Cs2OsO4 (space group I-42d)
functional: r2SCAN meta-GGA
static permittivity: 5

Bi2WO6 (space group Fmm2)
functional: HSE06 hybrid DFT
static permittivity: 32
lab value: Bi2WO6 (russellite, Pca21): static permittivity 60 (298 K)

MgIn2Te4 (space group I-4)
functional: r²SCAN+rVV10
static permittivity: 10

LuPaO4 (space group R-3m)
functional: r2SCAN meta-GGA
static permittivity: 22

BiAlB2S6 (space group P1)
functional: r²SCAN+rVV10
static permittivity: 8

YAgS2 (space group R-3m)
functional: r2SCAN meta-GGA
static permittivity: 25

YPS (space group Pnma)
functional: r2SCAN meta-GGA
static permittivity: 18

PbS (space group Cmcm)
functional: DFT (PBEsol)
static permittivity: 169
lab value: PbS (Fm-3m): static permittivity 170

NaSr4B3N6 (space group Im-3m)
functional: r2SCAN meta-GGA
static permittivity: 12

KTlCl2 (space group P4/mmm)
functional: r²SCAN+rVV10
static permittivity: 12

AgPbMgF5 (space group Pm)
functional: r2SCAN meta-GGA
static permittivity: 13

CdAs2O6 (space group P-31m)
functional: r2SCAN meta-GGA
static permittivity: 10

Ra2SrF6 (space group Immm)
functional: HSE06 hybrid DFT
static permittivity: 8

K2AuAs (space group Cmcm)
functional: r2SCAN meta-GGA
static permittivity: 12

CsZnF3 (space group Pm-3m)
functional: r2SCAN meta-GGA
static permittivity: 10

K2ReH9 (space group P-62m)
functional: r2SCAN meta-GGA
static permittivity: 7